Calculated properties

PBEsol run on In2Ir (C2/m), biaxial ε_∥ = +1.5%, (001) plane finished: volume = 20 Å³ per atom
r2SCAN run on AlPS3Se (P1) finished: static permittivity = 7
MS2 run on full-Heusler Ga2IrLi finished: density of states within about 0.2 eV of the Fermi level = 0.371 states/eV per atom, mean Fermi velocity = 8.381 10⁵ m/s
GFN1-xTB (tight binding) run on GeSi4 (I-4m2), pressurized to 0.5 GPa finished: lowest optical phonon at the zone centre (negative if imaginary) = 73.74 cm⁻¹